Simulation summary

[Zn(H$_{2}$O)$_{6}$]²⁺(aq) (oct., spin mult. 1) was studied in B3LYP-D4/C-PCM with 12 explicit outer waters, where its average Zn–OH₂ bond length equals 2.146 Å, its mean number of hydrogen bonds accepted from the solute by outer-shell water molecules equals 11.7 and its average number of H-bonds accepted from outer-shell waters equals 4.7.